diamond cubic Si [Fd-3m], Au on Si's site next to Te on Si's site, charge +1, spin 1, about C3v symmetry, nucleus: Si with 4 Si at 2.34 to 2.36 Å, 3.86 Å from the atom with the most spin, mean of 6 alike by r2SCAN on HSE06 geometries (remark: the ground state is unsure; the isotropic part lacks core polarization) → isotropic ²⁹Si hyperfine parameter A_iso -8.77 MHz, ²⁹Si dipolar hyperfine coupling T (A∥ = a_iso + 2T) -2.08 MHz
3C-SiC [F-43m], Mn substituting for Si, 3C polytype, charge -1, spin 2, about Cs symmetry, nucleus: Si with 4 C at 1.86 to 1.90 Å, 3.07 Å from the atom with the most spin, mean of 4 alike, the higher in isotropic coupling's size of 2 such by DD-PBE0 on HSE06 geometries (remark: the isotropic part lacks core polarization) → isotropic ²⁹Si hyperfine parameter A_iso -8.14 MHz, ²⁹Si dipolar hyperfine coupling T (A∥ = a_iso + 2T) -0.58 MHz